First-principles data

Compound & Symmetry & Theory & Computed band gap [eV] \\
\hline
Gd16Bi15GaO48 & R3 & HSE06 & 3.79 \\